Calculated properties

crystal	symmetry	case	functional	remark	overall reaction energy per atom removed [eV]
fluorinated rutile SnO2(110) (9.3 F/nm²)	-	reaction Sn* + 4 F* + 3 HBr(g) → Sn vacancy + SnFBr3(g) + 3 HF(g) at a top Sn atom (originally bonded to 5 O and 1 F), lateral cell area of 1.29 nm²	RPBE//r²SCAN+rVV10	r2SCAN+rVV10 missed its lab check on which materials etch; sensitive to the slab's thickness	1.06
PdCl2 in its bulk form	Pnnm	etch reaction PdCl2(s) + 2 C2H6(g) → Pd(C2H5)2(g) + 2 HCl(g)	r²SCAN+rVV10	-	4.28
SnF4 in its bulk form	I4/mmm	etch reaction SnF4(s) + PEt3(g) → SnF4(PEt3)(g)	ωB97M-V//r²SCAN+rVV10	only r2SCAN+rVV10 has a lab check's verdict	0.42
β-ZrF4 (100) surface	-	reaction Zr* + 4 F* + H2O(g) → Zr vacancy + ZrF3(OH)(g) + HF(g) at a top Zr atom (originally bonded to 6 F), lateral cell area of 1.54 nm²	ωB97M-V//r²SCAN+rVV10	r2SCAN+rVV10 missed its lab check on which materials etch	3.97
δ-phase ZnCl2(100)	-	reaction Zn* + 2 Cl* + 2 pyridine(g) → Zn vacancy + ZnCl2(py)2(g) (py = pyridine) at a top Zn atom (originally bonded to 4 Cl), lateral cell area of 1.82 nm²	HSE06-D3(BJ)//r²SCAN+rVV10	not checked against measurements	0.53
fluorinated (111) facet of bixbyite In2O3 carrying 3.4 F per square nanometre	-	reaction In* + 3 F* + 3 H2O(g) → In vacancy + In(OH)3(g) + 3 HF(g) at a top In atom (originally bonded to 3 O and 3 F), lateral cell area of 1.78 nm²	r²SCAN+rVV10	this method missed its lab check on which materials etch	7.54
fluorinated α-Al2O3(0001), with 10.2 F per nm²	-	reaction Al* + 3 F* + 2 Hacnac(g) → Al vacancy + AlF(acnac)2(g) + 2 HF(g) (acnac = 4-iminopent-2-en-2-olate) at a top Al atom (originally bonded to 3 F and 3 O), in a rebuilt form of the surface, 1.37 nm² cell	HSE06-D3(BJ)//r²SCAN+rVV10	r2SCAN+rVV10 missed its lab check on which materials etch; the surface has many rebuilt forms, and lower ones may exist	3.65
MgCl2 in its bulk form	R-3m	etch reaction MgCl2(s) + 2 CNCH3(g) → MgCl2(CNCH3)2(g)	RPBE//r²SCAN+rVV10	only r2SCAN+rVV10 has a lab check's verdict	0.02
(110) NiF2	-	reaction Ni* + 2 F* + SiI4(g) → Ni vacancy + NiFI(g) + SiFI3(g) at a top Ni atom (originally bonded to 5 F), lateral cell area of 1.20 nm²	RPBE//r²SCAN+rVV10	r2SCAN+rVV10 missed its lab check on which materials etch	1.41
6-coordinate surface site on α-AlF3(01-12)	-	reaction Al* + 3 F* + 3 Zn(C2H5)2(g) → Al vacancy + Al(C2H5)3(g) + 3 ZnF(C2H5)(g) at a top Al atom (originally bonded to 6 F), lateral cell area of 1.92 nm²	HSE06-D3(BJ)//r²SCAN+rVV10	r2SCAN+rVV10 missed its lab check on which materials etch	7.52
(111) SrF2	-	reaction Sr* + 2 F* + CF3COOH(g) → Sr vacancy + SrF(CF3COO)(g) + HF(g) at a top Sr atom (originally bonded to 7 F), lateral cell area of 1.29 nm²	r²SCAN+rVV10	this method missed its lab check on which materials etch	6.20
(-111) HfF4	-	reaction Hf* + 4 F* + 2 SiH4(g) → Hf vacancy + HfH2F2(g) + 2 SiH3F(g) at a top Hf atom (originally bonded to 6 F), lateral cell area of 1.78 nm²	ωB97M-V//r²SCAN+rVV10	r2SCAN+rVV10 missed its lab check on which materials etch	4.94